1. a-InGaZnO (In:Ga:Zn = 2:1:1), O atom (bonded to 2 In, 1 Ga and 1 Zn; 3.27 Å from the defect) at an O vacancy (charge 0; the missing O was bonded to 2 In, 1 Ga and 1 Zn; nearest metals Zn at 1.4 Å, In at 2.3 Å, In at 2.4 Å, Ga at 2.4 Å and Zn at 3.5 Å): LAK on r²SCAN geometries (remark: such values missed their lab check; a learned potential made the glass; it may ionize in a larger cell) nuclear quadrupole coupling constant C_Q of ¹⁷O 4.04 MHz